{"formula": "amorphous Al2O3 with a surface OH density of 7.2 nm⁻²", "case": "surface O atom (bonded to Al, and to P of the adsorbate; level with the adsorbate-free surface's top heavy atom) beside reacted PCl3 (split into Cl2P (on O) and HCl (with H from the slab, with no bond to the surface)), 0.90 nm⁻² coverage", "xc": "r2SCAN on r2SCAN+rVV10 geometries", "remark": "one small patch, and a learned potential made the glass; the surface is metastable, as it has a lower form; other products may be lower", "initial-state Bader charge of O (no core hole) [e]": -1.55, "Q_Bader of O (final state, incl. core-hole charge) [e]": -0.90}
{"formula": "NH2⁻ formation from WCl3(NH2) by gas-phase DEA with loss of neutral WCl3", "xc": "r2SCAN-D4//ωB97X-D3(BJ)", "remark": "not checked against measurements", "thermochemical threshold at 0 K [eV]": 3.05}
{"formula": "amorphous mixed oxide of indium, gallium and zinc in the atomic proportions 1:1:2", "case": "O atom (bonded to 1 Ga and 2 Zn; to 1 In, 1 Ga and 2 Zn without the defect; 2.70 Å from the defect) at an O vacancy holding two H (charge 0; as two H on metals; the missing O was bonded to 3 In and 1 Zn; nearest metals In at 2.1 Å, Zn at 2.3 Å, In at 2.5 Å, In at 2.6 Å and Zn at 3.4 Å)", "xc": "LAK on r2SCAN geometries", "remark": "such values missed their lab check; a learned potential made the glass; includes a lasting rearrangement of the glass", "¹⁷O C_Q [MHz]": 5.23}
{"formula": "HfCuSiAs", "sg": "P4/nmm", "case": "r2SCAN-relaxed structure", "xc": "LAK + Boltzmann transport with a constant mean free path", "remark": "the same calculation in r2SCAN missed its lab check; so anisotropic that a polycrystal's value can lie far from the mean", "Hall carrier density at 295 K from the absolute value of the average Hall coefficient [×10²² cm⁻³]": 1.02, "Hall mobility per nm of mean free path at 295 K [cm² V⁻¹ s⁻¹]": 2.04}
{"formula": "monoclinic ZrO2", "sg": "P21/c", "case": "Hg on Zr's site, net spin 0 μB at charge +2 and 1 μB at charge +1", "xc": "r²SCAN", "remark": "from an extrapolated curve; such barriers missed their lab check, and real ones can be far lower", "classical electron capture barrier at charge +2 from the configuration coordinate diagram [eV]": 2.29}
{"formula": "Si3Ge:Ga (P-4m2, [Ga] = 2.5×10²⁰ cm⁻³, 2.08% of Ge sites)", "case": "ordered-alloy model without spin-orbit coupling, periodic arrangement of neutral dopant atoms, undoped bulk r2SCAN cell dimensions", "xc": "LAK on r2SCAN geometries", "remark": "not checked against measurements", "energy of the conduction valley at 0.33 of the way from Γ to Z relative to the band edge (undoped host) [eV]": 0.156, "change on doping in the energy of the conduction valley at 0.33 of the way from Γ to Z relative to the band edge [eV]": -0.006}
{"formula": "VN (vanadium nitride)", "sg": "P-6m2", "case": "Al-for-N substitution", "xc": "r²SCAN", "remark": "not checked against measurements; a structure wasn't relaxed in its final electronic state", "solution energy of Al relative to bulk Al and N2 [eV]": 9.79}
{"formula": "the reaction Ta(N(CH3)2)5* → Ta(CH3NCH2)(N(CH3)2)4* + H* on Al-terminated Al3Ta(110)", "xc": "optB88-vdW//rev-vdW-DF2", "remark": "this method puts whole depositions too far uphill", "surface reaction energy ΔE, each adsorbate in its own cell [eV]": 0.02}
{"formula": "am-InGaZnO4", "case": "O atom (bonded to 1 In and 2 Zn; to 1 In, 1 Ga and 2 Zn without the defect; 3.88 Å from the defect) at an O vacancy (charge 0; the missing O was bonded to 1 In, 1 Ga and 1 Zn; nearest metals In at 1.8 Å, Zn at 1.9 Å, Ga at 2.3 Å, In at 2.9 Å and In at 3.5 Å)", "xc": "r²SCAN", "remark": "not checked against measurements; a learned potential made the glass; with the core hole its sign may differ", "initial-state O 1s core-level shift (CLS) from the mean O binding energy in the defect-free film [eV]": -0.15, "change in the atom's initial-state O 1s binding energy on introducing the defect [eV]": -0.07}
{"formula": "phosphorus at the coincidence-lattice interface of molybdenum (110) with the tantalum-terminated (0001) face of WC-type TaN", "case": "Γ = 1/1.05 atoms/nm², 15:14 interface supercell, twisted by 0.4°, TaN lattice strained 1.4% and -0.7%", "xc": "PBEsol", "remark": "the same calculation in r2SCAN missed its lab check; an idealized interface, with no sites tried inside the TaN", "Rice-Wang embrittlement energy per solute atom, signed negative for embrittlers and positive for cohesion enhancers, solute ending up on the TaN fracture surface [eV]": -1.66}
{"formula": "O interstitial in amorphous In-Ga-Zn-O (In:Ga:Zn = 2:3:1)", "case": "site forming a peroxide in charge state 0, one O bonded to Ga (1.97 Å) and two In (2.33 and 2.58 Å), the other to two In (2.29 and 2.43 Å)", "xc": "HISS", "remark": "a learned potential made the glass; not checked against measurements, and a related check on crystals missed; one site in one model", "(0/2−) thermodynamic transition level below the conduction band edge [eV]": 1.72, "(0/2−) thermodynamic transition level above the valence band edge [eV]": 2.06}
{"formula": "freestanding Hf0.5Zr0.5O2 membrane with (011) faces and 8 cation layers, derived from the polar oIII polymorph (Pca2_1)", "case": "c-axis polarization, alternating hafnium and zirconium planes, NH3 uptake of 3 per 37 Å² per side", "xc": "PBEsol on r2SCAN+rVV10 geometries", "remark": "not checked against measurements", "energy of the parent bulk crystal relative to the bulk monoclinic (P21/c) phase [meV per cation]": 55.2}
{"formula": "TiN(100) (clean surface)", "case": "reaction [C5H7O2]* + Mo(PhEt)2 → [C5H7O2]Mo(PhEt)* + PhEt (Mo(PhEt)2 = bis(ethylbenzene)molybdenum) at a full inhibitor layer of acetylacetone (enol) (bound by Hacac → C5H7O2* + ½ H2; 3.4 per nm²), less one molecule per cell,, 1.78 nm² periodic slab, gas held at 10 Pa", "xc": "transition-state theory on rev-vdW-DF2//r2SCAN+rVV10", "remark": "not checked against measurements; from a constrained structure, not a true saddle; its electronic state is in doubt; with estimated vibrations", "log10 of the forward rate constant from the adsorbed state (s⁻¹) at 250 °C": -16.6}
{"formula": "clean (110) surface of tungsten", "case": "reaction SiH(NMe2)3 → SiH(NMe2)2* + NMe2* (SiH(NMe2)3 = tris(dimethylamino)silane), supercell area of 1.13 nm²", "xc": "r2SCAN+rVV10", "remark": "not checked against measurements", "E(adsorbed products) − E(separated reactants) [eV]": -3.45}
{"formula": "gaseous ReBr3⁻", "case": "sextet, anion of: rhenium tribromide", "xc": "PBE0-D3(BJ)//ωB97X-D3(BJ)", "electronic energy of the S = 3/2 state relative to the S = 5/2 state [eV]": 0.36}
{"formula": "gas-phase reaction TiCl3(dmp) → TiCl3 + dmp", "case": "dmp: 3-dimethylaminopropyl", "xc": "PBE0-D3(BJ)", "Ti-C bond length to the leaving ligand in the reactant [Å]": 2.091, "Ti-N bond length to the leaving ligand in the reactant [Å]": 2.310, "total WMBO to the leaving ligand": 1.18, "Bader fragment charge of the leaving ligand before dissociation [e]": -0.25, "unrelaxed electronic dissociation energy [kJ mol⁻¹]": 377}
{"formula": "C2HF⁻ formation from gas-phase CHF=CH by electron attachment with loss of a neutral hydrogen atom", "case": "parent molecule: 2-fluorovinyl radical", "xc": "CCSD(T)//ωB97X-D3(BJ)", "remark": "not checked against measurements", "thermochemical threshold at 0 K [eV]": 2.27}
{"formula": "Σ9 (771)/(-5-57)[1-10] asymmetric tilt grain boundary in diamond-cubic Si", "xc": "r²SCAN", "remark": "not checked against measurements", "single-crystal cleavage work parallel to the boundary planes [J/m^2]": 3.27}
{"formula": "Al at the Σ3 (111)[1-10] symmetric tilt grain boundary (coherent twin) in fcc Cu", "case": "substituting for Cu, 6.02 solute atoms per nm²", "xc": "r2SCAN + Landauer transport", "remark": "this method missed its lab check on pure metals' clean boundaries; the solute hardly binds there; the solute's site lies off the boundary plane; may not be converged", "added area-specific resistance vs. the undoped boundary [fΩ m²]": 0.0672, "ASR (area-specific resistance) [fΩ m²]": 0.0923, "mean reflection coefficient for electrons [%]": 9.34, "ballistic Landauer conductance per unit area [×10¹⁵ S/m²]": 1.012}
{"formula": "baddeleyite-type hafnium oxide", "case": "Ru interstitial defect, spin-polarized, total moment 0 μB at charge state 0 and 1 μB at charge state -1, not the lowest-energy structure but a metastable one at charge state 0", "xc": "DD-r2SCAN", "remark": "one charge is never the lowest (negative U)", "(0/−) thermodynamic transition level above the valence band edge [eV]": 4.88, "(0/−) thermodynamic transition level below the conduction band edge [eV]": 1.70}
{"formula": "Si3N4 with an overlayer of SiO2", "case": "N atom (bonded to 3 Si at 1.67 to 1.84 Å; 1.8 Å from the defect's centre; 1.8 Å into the amorphous Si3N4 from the interface) at a Si dangling bond (backed by two N and one O) (charge 0; spin moment 1 μB; 0.7 Å into the amorphous Si3N4 from the interface) in a stack", "xc": "PBEsol ΔSCF on HSE06 geometries", "remark": "atoms' shifts narrowly missed their lab check; one small model of the interface", "initial-state (IS) core-level shift ΔEIS of N 1s, with the mean binding energy inside the defect-free amorphous Si3N4 taken as zero [eV]": 0.10, "screening contribution to the N 1s binding-energy shift with respect to the average inside the a-Si3N4 without the defect [eV]": 0.03}
{"formula": "the reaction RuO2* → RuO* + O* on Ru(10-11)", "xc": "r2SCAN+rVV10//rev-vdW-DF2", "remark": "the same calculation in rev-vdW-DF2 missed its lab check", "activation barrier relative to the adsorbed reactant [eV]": 0.82, "transition-state energy referenced to the vapor-phase reactant [eV]": -5.98}
{"formula": "clean (111) surface of platinum", "case": "reaction Mo(C6H6)2 → C12H11Mo* + H* (by C-H scission), 1.07 nm² periodic slab, gas held at 10 Pa", "xc": "transition-state theory on rev-vdW-DF2//r2SCAN+rVV10", "remark": "this method missed its lab check on sticking probabilities; crowded by its periodic images; its electronic state is in doubt; the adsorbed molecule has a nearly broken bond", "Arrhenius activation energy Ea with the adsorbed state as initial state, T = 250 °C [eV]": 1.23, "log10 of the forward rate constant from the adsorbed state (s⁻¹) at 250 °C": 2.1}
{"formula": "H atom elimination from RuH2(CO)3 upon gas-phase electron capture to leave the RuH(CO)3⁻ anion", "xc": "B2GP-PLYP-D3(BJ)//ωB97X-D3(BJ)", "remark": "not checked against measurements", "thermochemical threshold at 0 K [eV]": 0.28}
{"formula": "benzaldehyde adsorbed on Mo(110), with half a layer of O in threefold hollows (2×1)", "case": "coverage 0.89 per nm², intact", "xc": "r2SCAN+rVV10", "distortion energy of the surface on adsorption [eV]": 0.33, "molecular deformation energy on adsorption [eV]": 1.83, "E_int between the deformed adsorbate and surface [eV]": -3.90, "change in nonlocal dispersion energy on adsorption [eV]": -0.67}
{"formula": "amorphous indium zinc oxide with an atomic In:Zn ratio of 2:1", "case": "In atom (bonded to 5 O; 3.54 Å from the defect) at interstitial H (charge -1; as a hydroxyl; nearest metals Zn at 2.6 Å, In at 2.7 Å, In at 2.8 Å, Zn at 2.9 Å and In at 3.1 Å)", "xc": "r²SCAN", "remark": "not checked against measurements; a learned potential made the glass; it may ionize in a larger cell; metals trap two of the electrons, and in HSE06 such forms are almost never as stable as charge +1; without the cell's charged background, about 0.2 eV higher per unit of positive charge; with the core hole its sign may differ", "initial-state In 1s core-level shift (CLS) from the mean In binding energy in the defect-free film [eV]": -0.14, "change in the atom's initial-state In 1s binding energy on introducing the defect [eV]": -0.17}
{"formula": "the aqueous half-reaction [Ni(OH)(H2O)5]²⁺ + H⁺ + e⁻ ⇌ [Ni(H2O)6]²⁺", "xc": "r2SCAN-D4/SMD//B3LYP-D4 with 12 explicit outer waters", "remark": "the method's mean absolute error on like measurements is 0.30 V; a ligand is largely a radical, so the oxidation state is only formal", "standard reduction potential vs. SHE [V]": 2.19}
{"formula": "isolated Tc⁰–In⁰ atom pair", "case": "lowest-energy spin-unrestricted solution found", "xc": "scalar-relativistic r2SCAN", "N↑ − N↓ at 0.35 Å separation": 4, "N↑ − N↓ at 0.4 Å separation": 4, "N↑ − N↓ at 0.45 Å separation": 4, "N↑ − N↓ at 0.5 Å separation": 6, "N↑ − N↓ at 0.6 Å separation": 0.00, "N↑ − N↓ at 0.7 Å separation": 0.00}
{"formula": "BN (boron nitride)", "sg": "F-43m", "xc": "PBEsol", "B–N interatomic distance (4 closest N neighbours) [Å]": 1.56, "B–N stretching force constant for the 4 nearest N neighbors [eV/Å²]": 10.0}
{"formula": "MnP-type nickel monosilicide", "sg": "Pnma", "case": "diffusion of Si-site As via Si vacancies, path: the lowest for long-range travel along one line", "xc": "PBEsol", "remark": "a rival form or path lies close; not checked against measurements", "migration energy Em at ΔV/V0 = -1.5% (hydrostatic) [eV]": 1.702, "migration energy Em at ΔV/V0 = +1.5% (hydrostatic) [eV]": 1.528, "Em at -2% biaxial (001) in-plane strain [eV]": 1.734, "Em at +2% biaxial (001) in-plane strain [eV]": 1.433, "migration energy at -1% strain under uniaxial stress along [100] [eV]": 1.671, "migration energy at +1% strain under uniaxial stress along [100] [eV]": 1.553}
{"formula": "rutile TiO2", "case": "(001) film clamped to the lattice of WO2, space group I-4, the ideal rutile cell's axes a ≤ b, single domain at 0 K and fixed strain", "xc": "LDA", "remark": "the same calculation in r2SCAN+rVV10 missed its lab check; undoped rutile TiO2 comes out much too soft", "relative permittivity normal to the film between −1 and +1 MV/cm": 72.2, "P(1 MV/cm) − P(0) along the film normal [μC/cm2]": 6.31, "out-of-plane Wst at 1 MV/cm [J/cm³]": 3.14}
{"formula": "am-In2O3", "case": "O atom (bonded to 3 In; 3.36 Å from the defect) at an O vacancy holding one H (charge +1; as H on metal; the missing O was bonded to 3 In; nearest metals In at 2.2 Å, In at 2.2 Å, In at 2.3 Å, In at 3.8 Å and In at 3.8 Å)", "xc": "r²SCAN", "remark": "not checked against measurements; a learned potential made the glass; without the cell's charged background, about 0.2 eV higher per unit of positive charge; with the core hole its sign may differ", "initial-state O 1s core-level shift (CLS) from the mean O binding energy in the defect-free film [eV]": -0.22, "change in the atom's initial-state O 1s binding energy on introducing the defect [eV]": 0.06}